Calculated properties

| Formula | Space group | Case | Method | Result | experiment |
|---|---|---|---|---|---|
| tetragonal scheelite bismuth vanadate | I41/a | - | HSE06 | theoretical minimum direct energy gap 3.348 eV; median of the energy distribution of optical transitions 6.966 eV | - |
| Mg3SSe2 | Immm | - | DD-RSH-CAM | theoretical minimum direct energy gap 3.182 eV; median of the energy distribution of optical transitions 7.234 eV | - |
| ordered Mg0.6Zn0.4S0.4Te0.6 | Imm2 | - | HISS | theoretical minimum direct energy gap 2.740 eV | - |
| Pb2CdSnSe4 | R-3m | - | HSE06 | theoretical minimum direct energy gap 0.595 eV; reciprocal of the direction-averaged inverse hole effective mass 0.247 m₀ | - |
| 15R-zinc sulfide | - | +0.75% [0001] uniaxial strain | PBEsol | theoretical minimum direct energy gap 2.097 eV | unstrained ZnS (β, F-43m): band gap = 3.6 eV (0 K) |
| CClN | Pmmn | 3 GPa | r2SCAN | theoretical minimum direct energy gap 6.198 eV | - |
| ordered Al0.5Ga0.5N | P3m1 | -1.2% [11-20] uniaxial strain | r2SCAN | theoretical minimum direct energy gap 2.856 eV | - |
| Sb2STe2 | P2/m | -2% uniaxial strain along [010] | HSE06+D3 | theoretical minimum direct energy gap 0.680 eV; median of the energy distribution of optical transitions 2.315 eV; strain energy E_s 2.606 meV/atom; stress along the uniaxial loading direction (positive for tension) -1.399 GPa | - |
| ordered CdS0.2Se0.2Te0.6 | R3m | - | GW (G₀W₀@r2SCAN) | theoretical minimum direct energy gap 1.030 eV | - |
| C18H24N2O4 | P-1 | - | HSE06+D3 | theoretical minimum direct energy gap 1.703 eV; reciprocal of the direction-averaged inverse hole effective mass 1.514 m₀ | - |
| CeNiSi | P63/mmc | - | HSE06 | theoretical minimum direct energy gap 0.488 eV | - |
| C8H5ClN4 | P-1 | +1% biaxial strain in the (001) plane | DD-r2SCANH | theoretical minimum direct energy gap 5.431 eV | - |